DFT results

Rh (space group Fm-3m, no. 225) (tensile axis ∥ [221], all other σij = 0) was studied in DFT-PBEsol (remark: past the first instability in r2SCAN), where its true tensile stress (at 8.8% tensile strain) equals 25.7 GPa, its true tensile stress (at 10% tensile strain) equals 26.4 GPa, its true tensile stress (at 11.2% tensile strain) equals 26.2 GPa and its true tensile stress (at 12.5% tensile strain) equals 24.1 GPa.
NbC (space group Fm-3m, no. 225) (tensile axis ∥ [110], all other σij = 0) was studied in RPBE, where its true tensile stress (at 1% tensile strain) equals 4.44 GPa, its true tensile stress (at 2.5% tensile strain) equals 10.8 GPa, its true tensile stress (at 5% tensile strain) equals 19.8 GPa and its true tensile stress (at 7.5% tensile strain) equals 27.6 GPa.
A pair of substitutional aluminum (replacing molybdenum) and interstitial hydrogen atoms in Mo (space group Im-3m, no. 229) (separated by 4.76 Å, 1 host atom adjacent to both, 4 Mo around H, 108-site supercell) was studied in RPBE on rescaled r2SCAN geometries (remark: not checked against measurements), where its binding energy (positive if they attract) equals 0.037 eV.
Within ωB97M-V/SMD//B3LYP-D4, the aqueous cleavage of the Sn-O bond of Sn(OH)3-OSn(OH)2CH3 (a cluster model of a tin-oxo resist) by H2O2 (keeping its O-O bond) (3 further explicit waters, etchant at 1 mol/L, a path on which the metal first binds the new group) (remark: this method missed its lab check; includes the metal's uptake of water; the metal may hold too few waters; forms with a further bridge, which can be much lower, were left out) is found to have an electronic energy of the reactant complex relative to the separated reactants of -133.0 kJ/mol, an electronic energy of the first transition state relative to the separated reactants (Sn-O forms) of -103.3 kJ/mol, an electronic energy of the second transition state relative to the separated reactants (H transfer) of -107.5 kJ/mol and an electronic energy of the second intermediate relative to the separated reactants (with the bond whole and a new group other than water on the metal) of -123.4 kJ/mol.
Within HSE06 on r2SCAN geometries, an O atom (bonded to 3 Ga; 3.01 Å from the defect) at an O vacancy (charge +2; the missing O was bonded to 1 In and 2 Ga; nearest metals Ga at 1.9 Å, Ga at 2.1 Å, In at 2.4 Å, In at 3.4 Å and In at 3.6 Å) in amorphous In-Ga mixed oxide with a molar In-to-Ga ratio of 1:1 (remark: such values missed their lab check; a learned potential made the glass) is found to have a quadrupole coupling C_Q of ¹⁷O of 6.40 MHz.
A Ga atom (with a share of the trapped electrons; neighbours O at 1.93, 1.97 and 2.00 Å; nearest metal Ga at 3.08 Å; 2.16 Å from the defect) at interstitial H (charge -1; as a hydroxyl; nearest metals Ga at 2.2 Å, Ga at 2.3 Å, In at 2.7 Å, Ga at 3.3 Å and Ga at 3.6 Å) in amorphous In-Ga mixed oxide with a molar In-to-Ga ratio of 1:5 was studied in HSE06 on r2SCAN geometries (remark: such values missed their lab check; a learned potential made the glass; the structure isn't a minimum in HSE06; it may ionize in a larger cell; metals trap two of the electrons, and in HSE06 such forms are almost never as stable as charge +1), where its quadrupole coupling C_Q of ⁷¹Ga equals -24.4 MHz and its field-gradient asymmetry η equals 0.48.
Within r2SCAN on HSE06 geometries, C on O's site next to Si on Hf's site in monoclinic HfO2 (space group P21/c) (charge -1, spin 1/2, on the O site with 4 Hf at a mean 2.20 Å, about C1 symmetry, nucleus: Hf with 6 O at 2.02 to 2.31 Å and 1 C at 2.33 Å, 2.33 Å from the atom with the most spin) (remark: this charge is never the stable one; the isotropic part lacks core polarization) is found to have an isotropic ¹⁷⁷Hf hyperfine coupling a of 4.02 MHz and an axial ¹⁷⁷Hf hyperfine coupling b (A∥ = a + 2b) of 2.62 MHz.
Interstitial Mg in diamond cubic Si (space group Fd-3m) (charge +1, spin 1/2, about Td symmetry, nucleus: Si with 4 Si at 2.36 Å, 4.73 Å from the atom with the most spin, mean of 4 alike) was studied in PBEsol on HSE06 geometries (remark: probably depends on the cell's size; sensitive to the k-mesh), where its net spin on the atom (in its Voronoi cell) equals 0.005 electrons.
Within HISS, the F-decorated V_O near the interface of SiO2 on the polar faces of 4H-polytype SiC (depth 2.6 Å in a-SiO2 from interface 1, on Si-face 4H-SiC (0001)) (remark: one site in one model; the passivant doesn't stay bonded at the defect; a nearby site is lower; a lower state of another sort isn't counted; the same calculation in HSE06 missed its lab check) is found to have a transition level above valence band of 4H-SiC (+1/0) of 2.02 eV and a transition level above valence band of 4H-SiC (0/-1) of 3.03 eV.
Ca in solid solution in Mo2C (space group Pbcn, no. 60) (element-rich limits at μi = μi(pure element) or where a vacancy formation energy reaches zero, other compounds neglected) was studied in DFT-r2SCAN (remark: this method missed its lab check), where its equilibrium activation energy of diffusion by Mo vacancies, from its most stable site (Mo-rich) equals 4.89 eV and its equilibrium activation energy of diffusion by Mo vacancies, from its most stable site (C-rich) equals 4.64 eV.
Within DD-PBE0 on HSE06 geometries, substitutional Ag on the Si site (Ag_Si) in zinc-blende Si0.5Ge0.5 (space group F-43m, no. 216) (an ordered alloy, charge -2, spin 1/2, about C1 symmetry, nucleus: Ge with 4 Si at 2.40 to 2.41 Å, 3.89 Å from the atom with the most spin) (remark: the isotropic part lacks core polarization) is found to have an isotropic ⁷³Ge hyperfine coupling a of -12.6 MHz and an axial ⁷³Ge hyperfine coupling b (A∥ = a + 2b) of -1.73 MHz.
The S–vacancy complex (S_N–V_Ga) in wurtzite GaN (charge +1, C3v symmetry, local vibrational mode: the only one, 2-fold degenerate, in a phonon gap) was studied in DFT-r2SCAN (remark: its lab check passed, but had no case like this; the ground state's spin is unsure), where its harmonic wavenumber equals 356 cm-1.
the (111) surface of brookite (Pbca) TiO2 (long axis a, with water at a chemical potential of -1.0 eV from a free molecule's energy at 0 K, lowest termination found) was studied in r2SCAN+rVV10 (remark: this method missed its lab check), where its surface energy equals 0.93 J/m².
Within DFT-HSE06, the Al–W complex (Al_Zr–W_Hf) in ordered Hf0.5Zr0.5O2 (space group Pc, no. 7) (alloy with ordered site occupancies, energetically preferred defect structure taken separately for each charge) (remark: the supercell may bias an open shell's anisotropy; not checked against measurements) is found to have a lowest principal value of the elastic dipole (positive if it expands the crystal) (charge 0) of -18.1 eV, a middle principal value of the elastic dipole (positive if it expands the crystal) (charge 0) of -10.4 eV and a highest principal value of the elastic dipole (positive if it expands the crystal) (charge 0) of -6.0 eV.
A Ga atom (with a share of the trapped electrons; neighbours O at 1.95, 1.96, 2.00 and 2.05 Å; nearest metal Ga at 2.46 Å; 1.81 Å from the defect) at an O vacancy (charge 0; the missing O was bonded to 3 Ga and 1 Zn; nearest metals Ga at 1.6 Å, Ga at 1.8 Å, Ga at 2.1 Å, Zn at 2.7 Å and Ga at 3.5 Å) in amorphous Ga-Zn mixed oxide with a molar Ga-to-Zn ratio of 5:1 was studied in r2SCAN ΔSCF (remark: not checked against measurements; a learned potential made the glass), where its core-level Ga 2p binding-energy shift (relative to its element's mean in the defect-free film) equals -0.46 eV.
Within PBEsol on HSE06 geometries, the Al–Hf complex (Al_Ge–Hf_Ge) in quartz-type GeO2 (charge 0, spin 1/2, about C1 symmetry, nucleus: Hf with 4 O at 1.91 to 2.03 Å, part of the defect, 2.03 Å from the atom with the most spin) (remark: HSE06, which gave the structure, may spread the hole too far; the isotropic part lacks core polarization) is found to have an isotropic ¹⁷⁷Hf hyperfine coupling a of -19.5 MHz and an axial ¹⁷⁷Hf hyperfine coupling b (A∥ = a + 2b) of 4.87 MHz.
Within rev-vdW-DF2, an ordered monolayer of the sulfonic acid C10H5F17O3S (R-SO3H → RSO3* + ½ H2, R = 1H,1H,2H,2H-perfluorodecyl) on bare Al(111) surface (packing density 2.9 molecules/nm², 1 per supercell) (remark: not checked against measurements; a thicker slab binds a little more weakly) is found to have a reaction energy per molecule (from the uncoated surface and the gas, negative if favourable) of -2.67 eV and a reaction energy per area (from the uncoated surface and the gas, negative if favourable) of -7.7 eV/nm².
An O atom (bonded to 1 Ga and 3 Zn; 2.80 Å from the defect) at an O vacancy holding one H (charge +1; as H on metal; the missing O was bonded to 1 Ga and 3 Zn; nearest metals Ga at 1.7 Å, Zn at 2.0 Å, Zn at 2.3 Å, Zn at 2.4 Å and Zn at 3.4 Å) in amorphous Ga-Zn mixed oxide with a molar Ga-to-Zn ratio of 1:5 was studied in LAK on r2SCAN geometries (remark: such values missed their lab check; a learned potential made the glass), where its quadrupole coupling C_Q of ¹⁷O equals 1.70 MHz.
free-standing monolayer h-BN with a 16-atom hole (four rings, fused as in pyrene) whose 10 rim atoms each carry one H (in a 122-atom periodic cell of the sheet) was studied in HSE06-D3(BJ) on r2SCAN+rVV10 geometries, where its calculated gap between the filled and empty levels at Γ equals 5.79 eV.
Interstitial Mn in AlSb (space group F-43m) was studied in r2SCAN+rVV10 with HSE06 band edges (remark: a lower state may be missing; the guest may have taken a host atom's site; a further charge may be stable), where its lowest stable charge equals -1 e.
a 5-atom Sb cluster on W(110), with half a layer of O in threefold hollows (2×1) (unreacted with the surface) was studied in r2SCAN+rVV10 (remark: this method missed its lab check; the flat form isn't level), where its energy of the heaped or upright form less the flat-lying form equals 1.04 eV.
Within DFT-HSE06, the Sn–vacancy complex (Sn_Ga–V_Ga) in zinc-blende GaAs (space group F-43m, no. 216) (energetically preferred configuration in each charge state) is found to have a transition level above the valence band top at a hydrostatic volume change of -1.5% (0/-1) of 0.271 eV, a transition level above the valence band top at a hydrostatic volume change of +1.5% (0/-1) of 0.306 eV, a transition level above the valence band top at +2% biaxial strain in the (001) plane in the most favourable orientation (0/-1) of 0.208 eV, a transition level above the valence band top at -1% strain under uniaxial stress along [110] in the most favourable orientation (0/-1) of 0.220 eV and a transition level above the valence band top at +1% strain under uniaxial stress along [110] in the most favourable orientation (0/-1) of 0.269 eV.
Within r2SCAN-D4/SMD//B3LYP-D4 with 12 explicit outer waters, the aqueous half-reaction [VO2F3]²⁻ + H⁺ + e⁻ ⇌ [VOF3(OH)]²⁻ (remark: the method's mean absolute error on like measurements is 0.30 V) is found to have a standard reduction potential vs SHE of 0.27 V.
An N atom (bonded to 1 H at 1.02 Å and 2 Si at 1.75 to 1.89 Å; 3.5 Å from the defect's centre; 1.9 Å into the amorphous Si3N4 from the interface at the N face (000-1) of GaN) at an N vacancy (charge -1; 5.3 Å into the amorphous Si3N4 from the interface at the N face (000-1) of GaN) in a stack of GaN with Si3N4 films on its polar faces was studied in r2SCAN ΔSCF on HSE06 geometries (remark: atoms' shifts narrowly missed their lab check; one small model of the interface; includes this model's interface dipole), where its core-level N 1s binding-energy shift (relative to the mean line inside the GaN without the defect) equals -0.13 eV.